a free-standing (110) film of 8 cation layers cut from tetragonal (P42/nmc) Hf0.5Zr0.5O2, indexed on a 3.6 × 3.6 × 5.2 Å cell, Hf and Zr in alternate planes, with 2 H2O taken up on each face per 26 Å² cell | r2SCAN+rVV10 (remark: this method missed its lab check; it may have no barrier to the lower form; only metastable) | surface energy (mean of both faces, relative to the crystal and free H2O at 0 K): -0.24 J/m² | energy change from the bare film (per H2O taken up, negative if favorable): -1.883 eV
m-HfO$_{2}$ (101) slab in vacuum (P21/c, 12 cation layers), zero adsorbate coverage | LDA on r2SCAN+rVV10 geometries (remark: not checked against measurements) | surface energy (mean of both faces): 2.01 J/m² | energy relative to the bulk monoclinic (P21/c) phase: 427.1 meV per cation | magnitude of the difference between its faces' vacuum levels: 0.01 eV
m-ZrO$_{2}$ (-111) slab in vacuum (P21/c, 2 cation layers), uncapped, lattice free to relax in plane, pre-relaxation areas | r2SCAN on r2SCAN+rVV10 geometries (remark: not checked against measurements) | surface energy (mean of both faces): 1.05 J/m² | energy relative to the bulk monoclinic (P21/c) phase: 727.8 meV per cation | magnitude of the difference between its faces' vacuum levels: 0.00 eV
a free-standing (110) film of 12 cation layers cut from zinc blende (F-43m) AlN, indexed on a 4.4 × 4.4 × 4.4 Å cell, bare | one-shot HSE06 on r2SCAN+rVV10 orbitals and geometries (remark: not checked against measurements) | surface energy (mean of both faces): 2.46 J/m² | energy relative to the bulk wurtzite (P63mc) phase: 395.8 meV per cation | energy of the crystal that it was cut from relative to the bulk wurtzite (P63mc) phase: 51.4 meV per cation
(201) iridium monosilicide surface in Pnma, outer planes as cut: IrSi/Ir/Si/Si at depths of 0.0/0.2/0.6/0.9 Å, axes: 5.6 × 3.3 × 6.3 Å | optB88-vdW//rev-vdW-DF2 (remark: not checked against measurements) | surface energy: 2.38 J/m²
free-standing α-PbO$_{2}$-type (Pbcn) TiO$_{2}$(001) slab with 6 cation layers, Miller indices referred to a 4.5 × 5.5 × 4.9 Å cell, clean surface | r2SCAN+rVV10 (remark: not checked against measurements) | surface energy (mean of both faces): 1.54 J/m² | magnitude of the difference between its faces' vacuum levels: 0.00 eV
free-standing Al$_{2}$O$_{3}$(100) (θ parent phase, C2/m, thickness of 6 cation layers), indexing cell 11.8 × 2.9 × 5.6 Å, surface cell 2×1, H$_{2}$O coverage per face: 5 per 33 Å² | PBEsol on r2SCAN+rVV10 geometries (remark: the same calculation in r2SCAN+rVV10 missed its lab check) | surface energy (mean of both faces, relative to the crystal and free H2O at 0 K): -1.14 J/m² | energy change from the bare film (per H2O taken up, negative if favorable): -0.761 eV